Simulation summary

| compound | space group | system | functional | remark | result |
|---|---|---|---|---|---|
| MgBe4CdTe6 | P3, trigonal | - | DFT (PBEsol) | - | mean electronic relative permittivity 7.417; long-wavelength refractive index (mean over directions) 2.723; birefringence (extraordinary less ordinary index) 0.040 |
| YAl2GaN4 | Pmm2, orthorhombic | - | PET-OMAD-S (machine-learned potential) | without LO-TO splitting | highest zone-center phonon frequency 696 cm⁻¹ |
| SiSSe | Cmmm | at 8 GPa | rev-vdW-DF2 | without LO-TO splitting | highest zone-center phonon frequency 593 cm⁻¹ |
| weberite-type Y3TaO7 | C2221, orthorhombic | - | DFT (r2SCAN) | - | static dielectric constant 23 |
| La2Cu2I | P-6m2, hexagonal | lattice parameters set to La2Ni2I values | DFT (PBEsol) | - | resistivity from phonons at 300 K (in the basal plane) 59.48 μΩ cm; resistivity from phonons at 300 K (along c) 146.0 μΩ cm; electron-phonon coupling constant λ 0.527; electrons' mean free path at 300 K 2.860 nm |
| V2MoCr | Fm-3m, cubic | uniaxially strained by -0.75% along [110] | revTPSS | - | density of states within about 0.2 eV of the Fermi level 0.835 states/eV per atom; mean Fermi velocity 5.128 10⁵ m/s |
| RbScO2 | P63/mmc, hexagonal | uniaxially strained by +1% along [1-100] | DFT (PBEsol) | - | energy relative to the unstrained cell 0.864 meV/atom; uniaxial stress, positive in tension 1.925 GPa |
| In2Ga2As3Sb | P3m1 | at 0.5 GPa | DFT (PBEsol) | without LO-TO splitting | highest zone-center phonon frequency 247 cm⁻¹ |
| ZrTi3N4 | Pmmm | - | DFT (LDA) | doubtful: it includes the strain energy of another functional's geometry | formation energy -2.4 eV per atom |
| BiGaF6 | R-3 | +0.5% biaxial strain in the (11-20) plane | PBE0+SOC | without LO-TO splitting | highest zone-center phonon frequency 603 cm⁻¹ |
| Rb2AcYS4 | P2/m, monoclinic | lattice parameters set to Rb2AcYSe4 values | DFT (r2SCAN) | - | lowest optical phonon at the zone centre (negative if imaginary) 44.84 cm⁻¹; mean electronic relative permittivity 4.050; long-wavelength refractive index (mean over directions) 2.012 |
| BaMg3O4 | Cmmm, orthorhombic | - | DFT (LDA) | without LO-TO splitting | highest zone-center phonon frequency 592 cm⁻¹ |
| ZnAl2O4 spinel | - | - | r2SCAN+D4 | - | highest zone-centre vibration of the computed cell 788.0 cm⁻¹ |
| BaSr2W2O9 | R3m, rhombohedral | - | DFT (r2SCAN) | - | density 7.323 g/cm³; mean distance to the nearest neighbour 2.062 Å; lattice constant a 5.616 Å; lattice constant c 20.53 Å; mean distance from Ba to its 12 nearest neighbours 2.848 Å; mean distance from Sr to its 12 nearest neighbours 2.804 Å |
| MgLu3N | Pm-3m | - | DFT (r2SCAN) | - | formation energy -0.8 eV per atom |
| CuAg2C3N3S3 | Cm, monoclinic | - | LAK | doubtful: it includes the strain energy of another functional's geometry | formation energy 0.1 eV per atom |
| Ga3AlSbP3 | Pm, monoclinic | lattice parameters set to Ga3AlSbAs3 values | HISS | - | calculated band gap 1.2 eV |
| PdAu5 | Cmmm, orthorhombic | lattice parameters set to NiAu5 values | SevenNet-l3i5 (machine-learned potential) | - | lowest optical phonon at the zone centre (negative if imaginary) 69.42 cm⁻¹ |
| WTiSe3Te | P3m1 | -4.5% biaxial strain in the (0001) plane, other dimensions held | rev-vdW-DF2 | - | density of states within about 0.4 eV of the Fermi level 0.428 states/eV per atom; energy relative to the unstrained cell 48.31 meV/atom; mean in-plane stress, positive in tension -8.108 GPa |
| CsRbAl2S4 | C2, monoclinic | [010] axis strained by -3%, remaining dimensions unchanged | MS0 | - | energy relative to the unstrained cell 2.531 meV/atom; uniaxial stress, positive in tension -0.823 GPa |
| CsAgCaTe2 | I-4m2, tetragonal | - | mBEEF | - | calculated band gap 2.2 eV |
| MgCd3Te4 | Pmm2 | - | PET-MAD-S 1.6 (machine-learned potential) | - | mean lattice thermal conductivity at 300 K 4.622 W/(m K); mean lattice thermal conductivity at 300 K with a single isotope of each element 4.697 W/(m K) |
| Na2GeMoN4 | I-4, tetragonal | - | MACE-MPA-0 (machine-learned potential) | without LO-TO splitting | highest zone-center phonon frequency 819 cm⁻¹ |
| BaCoSiO6 | P312 | - | DFT (PBEsol) | not the ground state | lowest optical phonon at the zone centre (negative if imaginary) 94.90 cm⁻¹ |